Simulation summary

YbNiSn in Pnma, #62 was studied in r2SCAN+rVV10, where its formation energy from the elements equals -0.62 eV per atom. Ba2Zr7O16 in R-3 was studied in r2SCAN+rVV10, where its formation energy from the elements equals -3.71 eV per atom.